Simulation summary

compound & functional & remark & result \\
\hline
one Sr atom on free-standing monolayer 1T-PtSe2 with one Se vacancy in the upper face & r2SCAN+rVV10 & not checked against measurements & out-of-plane diffusion barrier across the sheet from the top side, from the landing site 2.74 eV; Ea for penetration of the sheet from below, from the landing site 2.16 eV \\
lone lead atom on a free-standing one-layer 1H-NbS2 membrane with one vacant S column (two S atoms missing) & RPBE on rev-vdW-DF2 geometries & not checked against measurements & trans-sheet penetration energy barrier measured from the as-landed position 2.56 eV \\
single Sc adatom on free-standing graphene with a divacancy whose reconstruction gives three five-membered and three seven-membered rings & HSE06+rVV10 on r2SCAN+rVV10 geometries & not checked against measurements & trans-sheet penetration energy barrier measured from the as-landed position 5.37 eV \\
Sn/1H-WSe2 free-standing monolayer with a four-Se vacancy cluster made of two adjacent empty columns (one Sn atom) & r2SCAN+rVV10 & not checked against measurements; leaving the opening costs more & trans-sheet penetration energy barrier measured from the as-landed position 1.44 eV; out-of-plane migration barrier through the layer, starting at the deepest site 1.61 eV \\
single P atom on a pristine freestanding 1H-WS2 monolayer & rev-vdW-DF2 on r2SCAN+rVV10 geometries & r2SCAN+rVV10 missed the one such barrier measured; the atom probably desorbs more easily than it passes; partly strain, at r2SCAN+rVV10's lattice constant & energy barrier from its landing spot through the sheet to the opposite side 3.82 eV \\
single Fe atom on free-standing graphene with a V4 pore formed by removing a C atom together with its three nearest neighbours, 6 rim atoms each capped by one H & rev-vdW-DF2 on r2SCAN+rVV10 geometries & not checked against measurements; leaving the opening costs more & trans-sheet penetration energy barrier measured from the as-landed position 0.61 eV \\
Mg single atom on pristine GaS monolayer, free-standing & RPBE on r2SCAN+rVV10 geometries & not checked against measurements; the highest hop lies on one face, not in the crossing & trans-sheet penetration energy barrier measured from the as-landed position 1.51 eV \\
one H atom on free-standing monolayer h-BN with a single B vacancy & rev-vdW-DF2 on r2SCAN+rVV10 geometries & r2SCAN+rVV10 missed the one such barrier measured; the top is no saddle, but the path's highest minimum; only between two bound sites, not for getting free; leaving the opening costs more; partly strain, at r2SCAN+rVV10's lattice constant & energy barrier from its landing spot through the sheet to the opposite side 0.00 eV \\